First-principles data

r²SCAN+rVV10 run on Au3F8 (P21/c) finished: energy of formation = -1.14 eV per atom
DFT (r2SCAN) run on SrSnGeO5 (C2/c) finished: energy of formation = -2.30 eV per atom
HSE06+D3 run on CsDyHgTe3 (Cmcm) finished: energy of formation = -1.18 eV per atom
HSEsol run on SrY2O4 (Pnma) finished: energy of formation = -3.55 eV per atom